[r²SCAN] amorphous InGaZnO4, O atom (bonded to 1 In, 1 Ga and 1 Zn; 3.65 Å from the defect) at interstitial H (charge -1; as a hydroxyl; nearest metals Ga at 2.5 Å, Ga at 2.7 Å, In at 2.7 Å, Zn at 2.7 Å and Ga at 2.8 Å) (remark: such values missed their lab check; a learned potential made the glass; it may ionize in a larger cell; metals trap two of the electrons, and in HSE06 such forms are almost never as stable as charge +1; includes a lasting rearrangement of the glass; the sign means little, as η is near 1): ¹⁷O quadrupolar coupling constant C_Q = 1.91 MHz, electric field gradient asymmetry parameter = 0.99